{"formula": "ZrPtSe2Te2", "case": "Bi substituting for Te (next to 2 Pt and 1 Zr) in a sheet, 12.5% Bi", "xc": "GGA-PBE", "remark": "doubtful", "vacuum work function [eV]": 4.96}
{"formula": "BaMn2P2", "sg": "I4/mmm", "case": "(101) facet, 7.2 Å film", "xc": "GGA-PBEsol", "vacuum work function [eV]": 3.95}
{"formula": "BaGe3", "sg": "P63/mmc", "case": "(10-11) facet, 11.5 Å film", "xc": "r2SCAN+D3(BJ)", "vacuum work function [eV]": 3.63}
{"formula": "HfNiSi2", "sg": "Pmn21", "case": "(100) facet, 5.8 Å film", "xc": "GGA-PBEsol", "vacuum work function [eV]": 4.19}
{"formula": "WSeTe", "case": "Cl_Se in a sheet, 1 in 12", "xc": "GGA-PBE", "remark": "doubtful", "vacuum work function [eV]": 3.81}
{"formula": "WMoSi4", "sg": "Imma", "case": "(110) facet, 5.9 Å film", "xc": "GGA-PBEsol", "vacuum work function [eV]": 4.91}
{"formula": "Hf2ZrSnSe4Te3S", "case": "two-dimensional (2D) nanosheet", "xc": "r²SCAN", "remark": "doubtful", "vacuum work function [eV]": 5.56}
{"formula": "Ag3O4", "sg": "P21/c", "case": "(010) facet, 9.2 Å film", "xc": "GGA-PBE", "vacuum work function [eV]": 6.07}
{"formula": "Ag2NiSn", "sg": "P4/nmm", "case": "(100) facet, 4.2 Å film", "xc": "LDA", "vacuum work function [eV]": 4.60}
{"formula": "TaMn2Al", "sg": "Fm-3m", "case": "(110) facet, 8.4 Å film", "xc": "LDA", "vacuum work function [eV]": 4.90}
{"formula": "B27 TiSi", "case": "(100) facet, 9.8 Å film", "xc": "GGA-PBE", "vacuum work function [eV]": 2.98}
{"formula": "TaNb3V2C6", "sg": "C2/m", "case": "(100) facet, 13.8 Å film", "xc": "vdW-DF-C09", "vacuum work function [eV]": 4.14}
{"formula": "NiAs2", "sg": "Fm-3m", "case": "(111) facet, 10.0 Å film", "xc": "GGA-PBEsol", "vacuum work function [eV]": 4.81}
{"formula": "Pt2GeSi", "case": "(001)-oriented film, about 11 Å thick (on the ordered crystal's own axes), with Sn for the outermost Si", "xc": "vdW-DF-C09", "vacuum work function [eV]": 4.28}
{"formula": "S-MgCuAl2", "case": "(001) facet, 14.1 Å film", "xc": "LDA", "vacuum work function [eV]": 4.43}
{"formula": "Ni3P2Cl2", "sg": "C2/m", "case": "(010) surface, 6.3 Å film", "xc": "optB88-vdW", "vacuum work function [eV]": 5.47}
{"formula": "NbO2", "case": "two-dimensional (2D) nanosheet", "xc": "optB88-vdW", "vacuum work function [eV]": 7.57}
{"formula": "CaAg", "case": "(001)-oriented film, about 14 Å thick, with Zn for the outermost Ag", "xc": "PBEsol+D3(BJ)", "vacuum work function [eV]": 3.12}
{"formula": "rock-salt TaC", "sg": "Fm-3m", "case": "(110) surface, 15.7 Å film", "experimental value": "TaC (Fm-3m): work function = 3.93 eV (298 K)", "xc": "GGA-PBEsol", "vacuum work function [eV]": 4.17}
{"formula": "alpha′-Ag3In", "case": "(111) facet, 7.3 Å film", "xc": "r2SCAN+SOC", "vacuum work function [eV]": 4.42}
{"formula": "Ti2PtZn", "sg": "P4mm", "case": "(110) facet, 6.8 Å film", "xc": "LDA", "vacuum work function [eV]": 4.68}
{"formula": "Ru2NiSi6", "sg": "Immm", "case": "(100) facet, 3.9 Å film", "xc": "GGA-PBE", "vacuum work function [eV]": 4.71}
{"formula": "HfWNi4", "case": "(100) film, about 8 Å thick ({001} on the underlying tetragonal axes)", "xc": "WC", "vacuum work function [eV]": 4.96}
{"formula": "L12 PdAu3", "sg": "Pm-3m", "case": "(111) surface, 9.3 Å film", "xc": "GGA-PBEsol", "vacuum work function [eV]": 5.38}